DFT results

Sn2Si3Ge5 (space group I-4m2), -1.2% biaxial strain in the (001) plane / rSCAN / direction-averaged in-plane stress σip (positive for tension): -1.632 GPa